## F-Si(100) surface (2×1, 1 F on each dimer atom), etch step (*Si)2(*SiF)SiF + HF(g) → (*Si)(*SiF)SiF2 + *SiH (HF breaking the Si-Si back bond; doped with As; As in place of a subsurface Si, two bonds from the site), computational cell spanning 1.18 nm² in the surface plane
rev-vdW-DF2//r2SCAN+rVV10 results
remark: not checked against measurements; a state is metallic, and so sensitive to the k-mesh
adsorption energy ΔE_ads of the unreacted species (more negative = more strongly bound): -0.38 eV